## hydroxylated (101) face of α-cristobalite SiO₂ with 4.9 OH nm⁻² present as single silanols, band of the Si-O stretch of OH bonded to Si (mixed with the bend of OH bonded to Si; motion of the slab's own bonds; the lower in wavenumber of 2 such; one mode per cell) at the reacting site before the step O-Hf(C5H5)2Cl* + H2O → O-Hf(C5H5)2(OH)* + HCl (earlier: HfCp2Cl2 binds at O-H and loses Cl as HCl), 1.6 nm² cell
rev-vdW-DF2 results
remark: not checked against measurements
out-of-plane IR intensity per cell: 27 km/mol